Simulation summary

B-Ta2O5 (C2/c), (001) surface, 13.4 Å film; DFT (LDA); ionization potential (IP): 8.7 eV
TiSiC2 (P3m1); DFT-PBE; a-axis lattice constant: 3.212 Å; lattice parameter c: 10.60 Å
AlGa₃P₄ (P4̄3m, #215); PBEsol+D3(BJ); volume: 20 A^3/atom
WGeSi (I4mm, #107), In_Si center, 11.1% In; DFT (r2SCAN); density of states N(E) averaged over approximately EF ± 0.4 eV: 0.214 states/eV per atom
Sr₂ScVO₆ (I4/m, #87), neutral Sc_Sr center, 30-atom cell, from the pure elements; DFT (r2SCAN) (remark: doubtful: it includes the strain energy of another functional's geometry); defect formation energy: -0.4 eV
BiSbSe3, sheet, under +1.5% of biaxial strain in its plane; DFT-PBEsol; ionization potential (IP): 5.8 eV
hexagonal La₂O₃(0001) surface (P3̄m1, #164), 6.2 Å film; vdW-DF2; calculated bandgap energy: 3.7 eV; vs measured: bulk La2O3 (P-3m1): band gap 6.0 eV (approximate)
MgCdSe₂ (P3m1, #156); DFT (LDA); calculated widest band gap in the vicinity of the Fermi level: 1.245 eV; calculated E_LUMO − E_HOMO: 1.245 eV
CdI2-type HfSe₂, atomically thin sheet, 1 layer; PBE+D3(BJ); ionization potential (IP): 5.5 eV
monoclinic InGaO₃(100) surface, 12.7 Å film; SevenNet-0 (machine-learned potential); surface energy σ: 0.4 J/m2
LaAlGe (I41md), (110) surface, 7.7 Å film; DFT-PBE; electron work function: 3.5 eV
NbWS₄ (P6̄m2, #187), Br_S center (next to 3 W), 1 in 16; PBE+D3(BJ); substitution energy: 1.0 eV